Crystal	Space group	Case	Functional	Result
anatase TiO$_2$	I4$_1$/amd, no. 141	[001], [100] shear strain component = +4.5%	CHGNet 0.3.0 (machine-learned potential)	total energy per atom referenced to zero strain 2.246 meV/atom; σ$_{shear}$ 1.379 GPa
Ge$_3$N$_4$	P31c, no. 159	uniaxially strained by +1.2% along [11$\bar{2}$0]	PBEsol	total energy per atom referenced to zero strain 1.312 meV/atom; uniaxial stress (+ tensile, − compressive) 2.822 GPa
K2BaSnI6	R3	+1.6% uniaxial strain along [11-20]	MACE-MPA-0 (machine-learned potential)	total energy per atom referenced to zero strain 0.411 meV/atom; uniaxial stress (+ tensile, − compressive) 0.164 GPa
GeTe$_2$	Pbcn, no. 60	[100], [001] shear strain component = +4.5%	PBEsol	total energy per atom referenced to zero strain 3.925 meV/atom; σ$_{shear}$ 0.995 GPa
V$_2$Ca$_2$O$_7$	P$\bar{1}$, no. 2	+3% strain along [010], no Poisson relaxation	r2SCAN	total energy per atom referenced to zero strain 5.081 meV/atom; uniaxial stress (+ tensile, − compressive) 3.996 GPa
KHBr$_2$	R$\bar{3}$m, no. 166	uniaxially strained by -2.4% along [1$\bar{1}$00]	r2SCAN	total energy per atom referenced to zero strain 0.140 meV/atom; uniaxial stress (+ tensile, − compressive) -0.067 GPa
BiSb$_3$O$_8$	C2, no. 5	+1% equibiaxial strain in (001)	PET-OMAD-S (machine-learned potential)	total energy per atom referenced to zero strain 1.761 meV/atom; mean biaxial stress (tension positive) 2.172 GPa
Al3P2As	I-4m2	+1.5% biaxial strain in the (001) plane	PBEsol	total energy per atom referenced to zero strain 3.401 meV/atom; mean biaxial stress (tension positive) 1.706 GPa